Computed values

compound & symmetry & system & method & remark & result \\
\hline
GaAl2In3P3As3 & Cm & - & revPBE & - & hole effective mass (harmonic mean over directions) 0.183 mₑ \\
zirconium diselenide (ZrSe2) & - & 2D sheet & PBE & - & hole effective mass (harmonic mean over directions) 0.179 mₑ \\
Al5PAs4 & R3m & - & PBE+D3 & - & hole effective mass (harmonic mean over directions) 0.262 mₑ \\
Sb6SSe4Te4 & Cm & - & r2SCAN+D3(BJ) & - & hole effective mass (harmonic mean over directions) 0.244 mₑ \\
WHfN2O2 & C2/m & - & PBEsol & doubtful: the differences between the cells may be largely numerical noise or rounding & hole effective mass (harmonic mean over directions) 1.711 mₑ \\
GeSiO4 & C2221 & - & PBEsol & - & hole effective mass (harmonic mean over directions) 2.598 mₑ \\
Ba2Se3S & P1 & - & PBE & - & hole effective mass (harmonic mean over directions) 1.210 mₑ; G_H 12.53 GPa; VRH Young's modulus 33.19 GPa; largest normal-mode wavenumber at the simulation cell's Brillouin-zone center 336.0 1/cm; enthalpy of mixing ΔH_mix from the C2/c end members BaS2 and BaSe2 10.86 meV atom⁻¹; ν_VRH 0.324 \\
InYSc2O6 & R3 & - & LDA & doubtful & hole effective mass (harmonic mean over directions) 1.727 mₑ \\